When an isolated Sb atom on TiN(111) precovered with 1 ML of NH at the next-layer N positions is calculated with r2SCAN+rVV10 (remark: not checked against measurements; it has partly or wholly broken a bond of the surface; an idealized termination), the adsorption energy from the free atom (negative if bound) is -1.380 eV.

We ran ωB97M-V//r2SCAN+rVV10 on MoO2Cl2 adsorbed on bare monoclinic ZrO2(001) (coverage 0.93 per nm², intact) (remark: not checked against measurements; partly dissociated, with a bond stretched by over 18%; the surface is metastable, as it has a lower form; at best metastable, as a reacted form is lower in r2SCAN+rVV10; a bond of the surface opens) and found that its adsorption energy (negative if bound) is -3.45 eV.

When one Ca atom on free-standing monolayer 1H-WSe2 with two neighbouring empty Se columns (where it lands) is calculated with r2SCAN+rVV10 (remark: this method missed its lab check), the distance from the sheet's mid-plane is 2.52 Å.

When a polar o-phase (Pca21) HfO2 (100) film with 6 layers of metal ions and vacuum on both sides (Ps ∥ c, clean 1×2 surface supercell, 1 Ta_Hf and 1 N_O per 51 Å² cell, placed in the surface cation layer) is calculated with r2SCAN+rVV10 (remark: not checked against measurements), the mean effective coordination number of Ta is 4.1, the mean bond length of Ta is 1.912 Å, the mean Bader charge of Ta is 2.74 e, the mean number of cations bound to N is 4, the mean bond length of N is 2.160 Å and the mean Bader charge of N is -1.62 e.

We ran rev-vdW-DF2 on SiBr adsorbed on Si-terminated Mo3Si(110) with 17.7 × 10¹⁴ atoms/cm² of predeposited Si (1.35 nm² of surface per periodic cell) (remark: this method missed its lab check on clean surfaces; the surface itself rearranges; the search may have missed a lower arrangement of the layer) and found that its formation energy (against SiH4(g), HBr(g) and H2(g)) is -1.52 eV and its change in adsorption energy from the clean surface (positive if weaker) is 0.05 eV.

When the etch step (*Ge)SiH2(OH) + H2O(g) → *GeH + SiH2(OH)2(g) (H2O breaking the last Si-Ge back bond) on Ge(111), with one H on each top Ge atom (1.25 nm² cell) is calculated with HSE06-D3(BJ)//r2SCAN+rVV10 (remark: its k-points omit Γ, so the gap may be too wide), the calculated gap of the thin slab with its surface states (before the step) is 1.82 eV, the highest occupied level of the slab (before the step, relative to vacuum) is -5.03 eV, the lowest unoccupied level of the slab (before the step, relative to vacuum) is -3.21 eV, the calculated gap of the thin slab with its surface states (at the transition state) is 1.79 eV, the calculated gap of the thin slab with its surface states (after the step, with any gaseous product gone) is 1.82 eV and the highest occupied level of the slab (after the step, with any gaseous product gone, relative to vacuum) is -4.87 eV.

We ran PBEsol ΔSCF on r2SCAN+rVV10 geometries on a Cl atom (bonded to Ta, and to In of the surface) of intact adsorbed TaCl5 on am-InGaZnO4 with a surface OH concentration of 6.9 per nm² (surface coverage 0.86 nm⁻²) (remark: not checked against measurements; one small patch, and a learned potential made the glass; the surface is metastable, as it has a lower form; at best metastable, as a reacted form is lower; a bond of the surface opens) and found that its core-level Cl 2p3/2 binding-energy shift (relative to Cl bonded to Ta in gaseous TaCl5, a mean over 5 such atoms) is -2.29 eV.

When Al on La's site next to a vacancy of O in hexagonal La2O3 (space group P-3m1) (charge -2, spin 1, on the O site with 4 La at a mean 2.39 Å, about C1 symmetry) is calculated with r2SCAN on HSE06 geometries (remark: the ground state is unsure; probably depends on the cell's size), the net spin on all the Al atoms is 0.00 electrons, the net spin on all the La atoms is 1.19 electrons and the net spin on all the O atoms is 0.81 electrons.

We ran rev-vdW-DF2 on CO2 on CO-precovered (9.7 nm⁻²) Si-terminated tetragonal MoSi2(112) (1.24 nm² of surface per periodic cell) (remark: the surface itself rearranges; the layer rearranges into a higher form than its reference, and a lower one may exist; an adsorbed state may be short-lived; the layer has a lower arrangement that the search missed; may include a further rebuilding of the surface) and found that its shortest bond from adsorbate C to surface Si is 1.99 Å, its shortest bond from adsorbate O to surface Si is 1.73 Å and its longest O-C bond length within the adsorbate is 1.38 Å.

When Li/P co-doped rocksalt AlN with 8.33% Li and 8.33% P on the cation sites (fully relaxed, single Al40Li4P4N48 SQS) is calculated with LDA (remark: the same calculation in r2SCAN+rVV10 missed its lab check), the energy relative to the wurtzite phase is 107.8 meV per formula unit.

We ran DD-PBE0 on the fluorine-on-oxygen substitutional defect in amorphous indium-gallium-zinc oxide (In:Ga:Zn molar ratio of 2:1:2) (remark: a learned potential made the glass; not checked against measurements; some of the neutral vacancies are shallow in r2SCAN, and may ionise in a larger cell) and found that its standard deviation over sites of the Fermi level, counted upwards from the conduction band minimum, at which the ion takes two electrons and parts into a neutral O vacancy and a distant ion (charge +1) is 0.22 eV.

We ran harmonic transition-state theory on r2SCAN+rVV10//rev-vdW-DF2 on the reaction CH3C(O)2CHC(CH3)O* → CH3C(CH)O* + CH3C(O)O* on Pt(111) (remark: the same calculation in rev-vdW-DF2 missed its lab check on barriers) and found that its log10 of the forward rate constant in s⁻¹ (200 °C) is 11.5, its log10 of the forward rate constant in s⁻¹ (300 °C) is 11.8, its log10 of the forward rate constant in s⁻¹ (400 °C) is 12.0 and its log10 of the backward rate constant in s⁻¹ (300 °C, per site at unit coverages) is -3.8.

When a surface O atom (bonded to Si, and to V of the adsorbate; 0.1 Å above the adsorbate-free surface's top heavy atom) beside the adsorbed product of the step O-VOCl2* + H2O → O-VCl2(OH)2* (earlier: VOCl3 binds at O-H and loses Cl as HCl) on α-cristobalite SiO2 (101) with silanol number αOH = 4.9 nm⁻² (single silanols) (surface coverage 0.61 nm⁻²) is calculated with HSE06 ΔSCF on r2SCAN+rVV10 geometries (remark: its lab check passed, but had no case like this; the product may have lower forms), the core-level O 1s binding energy (from the vacuum level of the adsorbate-free surface, calibrated to one measured line) is 537.31 eV and the core-level O 1s binding-energy shift (relative to the substrate's own line) is -0.64 eV.

We ran r2SCAN-D4/SMD//B3LYP-D4 on the aqueous-phase H2O2 oxidation of the Si-Si bond in a SiF3-Si(GeH3)3 cluster representing SiGe (reactants plus 3 explicit H2O, etchant conc. 1 M, multistep oxidative route) (remark: this method missed its lab check) and found that its Gibbs energy barrier at 25 °C (largest rise from the reactants or any minimum reached first) is 33.2 kJ/mol and its log10 of the Eyring rate per bond in s⁻¹ (25 °C, 1 mol/L of etchant) is 7.0.

When interstitial H in amorphous In-Ga-Zn oxide (In:Ga:Zn = 1:3:6) (154-atom sample no. 4, Fermi level at the conduction band minimum, against ½H2) is calculated with r2SCAN (remark: a learned potential made the glass; the activation energy is too high, to judge by measurements), the lowest formation energy plus long-range migration barrier (charge +1) is 0.16 eV.

When the recoil ejection of Ge from the surface of clean rutile GeO2(110) surface (Ge sitting 1.48 Å below the top atom, 5-fold coordinated to substrate O, one run after a 15.68 eV kick straight out along the normal, lateral cell area 1.07 nm², 0 K) is calculated with r2SCAN molecular dynamics, the force pulling the Ge back (at 8.43 fs) is 4.82 eV/Å, the force pulling the Ge back (at 17.68 fs) is 2.45 eV/Å, the force pulling the Ge back (at 25.95 fs) is 1.48 eV/Å, the force pulling the Ge back (at 36.53 fs) is 4.12 eV/Å, the force pulling the Ge back (at 48.42 fs) is 4.74 eV/Å and the force pulling the Ge back (at 60.22 fs) is 3.95 eV/Å.

When a Ga atom (bonded to 6 O; 2.40 Å from the defect) at interstitial H (charge +1; as a hydroxyl; nearest metals Ga at 2.4 Å, Ga at 2.4 Å, Ga at 2.4 Å, In at 2.8 Å and In at 2.9 Å) in amorphous indium gallium oxide with an atomic In:Ga ratio of 2:1 is calculated with r2SCAN (remark: not checked against measurements; a learned potential made the glass; without the cell's charged background, about 0.2 eV higher per unit of positive charge; with the core hole its sign may differ), the initial-state Ga 1s binding-energy shift (relative to its element's mean in the defect-free film) is 0.17 eV and the initial-state Ga 1s binding-energy shift (relative to the same atom without the defect) is 0.21 eV.

We ran r2SCAN on a Zn atom (bonded to 5 O; 2.63 Å from the defect) at interstitial H (charge -1; as a hydroxyl; nearest metals Zn at 2.4 Å, Zn at 2.5 Å, Zn at 2.6 Å, Zn at 2.6 Å and Zn at 2.8 Å) in amorphous gallium zinc oxide with an atomic Ga:Zn ratio of 1:5 (remark: such values missed their lab check; a learned potential made the glass; it may ionize in a larger cell; metals trap two of the electrons, and in HSE06 such forms are almost never as stable as charge +1; includes a lasting rearrangement of the glass) and found that its quadrupole coupling C_Q of ⁶⁷Zn is 13.7 MHz and its field-gradient asymmetry η is 0.49.

We ran r2SCAN+rVV10 on the clean Ag(111) surface after uptake of 6.9 S atoms/nm² (simulation cell with a 0.86 nm² cross-section parallel to the surface) (remark: a rebuilt layer, which a real surface needn't reach) and found that its mean Bader charge (added S bonded to 7 Ag) is -0.66 e and its mean S-Ag bond length (added S bonded to 7 Ag) is 2.712 Å.

We ran RPBE//rev-vdW-DF2 on Ti(N(CH3)2)2Cl2 adsorbed on Al-terminated γ-TiAl(110) precovered with 5.8 C2H5 per nm² (1.37 nm² cell) (remark: the same calculation in rev-vdW-DF2 missed its lab check on clean surfaces; the surface itself rearranges; may include a further rebuilding of the surface; it binds differently on the clean surface) and found that its change in adsorption energy from the clean surface (positive if weaker) is 0.70 eV.

We ran RPBE on rescaled r2SCAN geometries on a freestanding 1.48-nm-thick (0001)-oriented thin film of VSi2 (space group No. 180) (7 atomic layers thick, [11-20] transport direction, T = 300 K) (remark: not checked against measurements) and found that its ballistic conductance per width (Fermi level shifted by -0.2 eV) is 6.50 G₀/nm, its ballistic conductance per width (Fermi level shifted by -0.1 eV) is 6.14 G₀/nm, its ballistic conductance per width (Fermi level shifted by +0.1 eV) is 6.19 G₀/nm and its ballistic conductance per width (Fermi level shifted by +0.2 eV) is 6.16 G₀/nm.

When a pair made of Y substituting for Hf and Y substituting for Zr in HfZrO4 (space group No. 7) (polar orthorhombic phase, Hf and Zr in alternate (001) planes, charge -1, spin 1/2, about C1 symmetry, nucleus: Zr with 7 O at 1.98 to 2.26 Å, 3.09 Å from the atom with the most spin) is calculated with DD-PBE0 on HSE06 geometries (remark: this charge is never the stable one; the isotropic part lacks core polarization), the axial ⁹¹Zr hyperfine coupling b (A∥ = a + 2b) is -0.27 MHz.

We ran dielectric-dependent r2SCAN hybrid on r2SCAN geometries on F_i at the 90° Ga-core Shockley partial in GaAs (space group No. 216) (Burgers vector 1/6⟨112⟩, line along ⟨110⟩, glide plane (111), core structure: glide set, with the double-period reconstruction, one defect per 16.0 Å of line) (remark: the same calculation in r2SCAN missed its lab check in Si; includes the potential of a charged line, which depends on the cell) and found that its binding energy to the dislocation (positive if they attract, Fermi level at mid-gap, charge +1 at the core and -1 in the bulk) is 1.68 eV.

We ran rev-vdW-DF2 on the surface dissociation step CHCHCHCHCHC* + * → CCHCHCHCHC* + H* on Al/Ru-terminated RuAl(110) and found that its C-H distance in the transition state (breaking bond) is 1.46 Å, its magnitude of the transition state's imaginary frequency (rigid slab) is 756 cm-1, its net Bader charge on the adsorbate in the transition state is -1.59 e and its zero-point correction to the forward barrier is -0.16 eV.

When F on O's site in amorphous In-Ga oxide (In:Ga = 1:5) (at an O site originally bonded to Ga at 1.84 Å, Ga at 1.84 Å, Ga at 1.92 Å) is calculated with DD-PBE0 (remark: a learned potential made the glass; not checked against measurements; one site in one model; one of its charges may have a lower form; it settled at another place or with other bonds; includes a lasting rearrangement of the glass), the transition level below conduction band (+1/-1) is -0.09 eV.

We ran HSE06 on Y on Al's site next to Y on Al's site in wurtzite AlN (space group P63mc) (charge -1, spin 1/2, about Cs symmetry, nucleus: Y with 5 N at 2.15 to 3.03 Å, part of the defect and with the most spin, mean of 2 alike) (remark: hardly checked against measurements for such a metal; the orbital term is left out, and may be large; the isotropic part lacks core polarization) and found that its isotropic ⁸⁹Y hyperfine coupling a is -48.9 MHz and its axial ⁸⁹Y hyperfine coupling b (A∥ = a + 2b) is -11.0 MHz.

We ran r2SCAN + T-matrix and Boltzmann transport on Ni on C's site in C (space group Fd-3m) (charge +2, no free-carrier scattering, 1e20 defects/cm³, 300 K, relaxation-time approximation) (remark: this method missed its lab check on dopants that give free carriers) and found that its phonon frequency (below which 50% of the heat is carried) is 10 THz and its phonon mean free path (below which 50% of the heat is carried) is 270 nm.

When the gas-phase abstraction Ti(N(CH3)2)2Cl2 + CH3 → Ti(CH3NCH2)(N(CH3)2)Cl2 + CH4 is calculated with ωB97X-D3(BJ), the activation entropy at 298 K and 1 bar (from separated reactants, doublet path) is -141.1 J/(mol K) and the zero-point contribution to the activation enthalpy (from separated reactants, doublet path) is -2.1 kJ/mol.

We ran r2SCAN on HSE06 geometries on Hg on Si's site in beta-Si3N4 (space group P63/m) (charge -1, spin 1/2, about Cs symmetry, nucleus: Hg with 4 N at 2.07 to 2.16 Å, part of the defect, 2.16 Å from the atom with the most spin) and found that its net spin on the atom (in its Voronoi cell) is 0.148 electrons.

We ran r2SCAN+rVV10 on the etch step (*Si)2(*SiI)SiI → the surface without it + SiI2(g) (SiI2 leaving, with its neighbour's I) on Si(100)-(2×1), with one I on each dimer atom (1.18 nm² cell) (remark: a ligand bridges two atoms, which the equation doesn't show; for the first to leave a perfect terrace; includes the strain of a crowded layer) and found that its zero-point correction to the reaction energy (to the separated products) is -0.11 eV.

We ran PBEsol on a Rh(210) slab (space group No. 225) (non-reconstructed, misoriented from the (110) plane) (remark: not checked against measurements) and found that its surface energy is 3.04 J/m².

We ran ωB97M-V//ωB97X-D3(BJ) on the gas-phase dissociation Zr(NMe2)3(SMe)⁻ → Zr(NMe2)3 + SMe⁻ (remark: not checked against measurements) and found that its dissociation energy at 0 K is 2.08 eV.